Computed values

compound  case  functional  remark  result
unsupported 5-cation-layer Hf0.5Zr0.5O2 (100) slab cleaved from the tetragonal P42/nmc phase  Miller indices referred to a 3.6 × 3.6 × 5.2 Å cell, alternating Hf and Zr planes, clean surface  r2SCAN+rVV10  not checked against measurements  average Bader charge on the cations of cation plane 1, counting inwards from the surface (mean of the two sides) 2.61 e; average Bader charge on the cations of cation plane 2, counting inwards from the surface (mean of the two sides) 2.67 e; average Bader charge on the cations of cation plane 3, counting inwards from the surface (mean of the two sides) 2.66 e
freestanding (110)-oriented nonpolar Pbcn HfO2 thin film with a thickness of 4 cation layers  hkl in the 4.9 × 5.7 × 5.2 Å cell setting, 2 H2O/39 Å² adsorbed on each face  r2SCAN+rVV10  not checked against measurements  average Bader charge on the cations of cation plane 1, counting inwards from the surface (mean of the two sides) 2.67 e; average Bader charge on the cations of cation plane 2, counting inwards from the surface (mean of the two sides) 2.67 e
substrate-free ZrO2 film 12 cation layers thick, cut parallel to the (001) plane of the monoclinic P21/c crystal  clean surface  r2SCAN+rVV10  not checked against measurements  average Bader charge on the cations of cation plane 1, counting inwards from the surface (mean of the two sides) 2.60 e; average Bader charge on the cations of cation plane 2, counting inwards from the surface (mean of the two sides) 2.67 e; average Bader charge on the cations of cation plane 3, counting inwards from the surface (mean of the two sides) 2.67 e; average Bader charge on the cations of cation plane 4, counting inwards from the surface (mean of the two sides) 2.67 e; average Bader charge on the cations of cation plane 5, counting inwards from the surface (mean of the two sides) 2.67 e; average Bader charge on the cations of cation plane 6, counting inwards from the surface (mean of the two sides) 2.67 e